Simulation summary

When CuIn4MnSe8 in R3m, rhombohedral is calculated with r2SCAN meta-GGA, the magnetic moment is 0.29 μB/atom.